r²SCANh run on Li3Al3Se4S2 (#33) finished: formation energy = -1.4 eV/atom
r²SCAN+U run on NiMn2F6 (#146) finished: magnetic moment = 0.9 μB/atom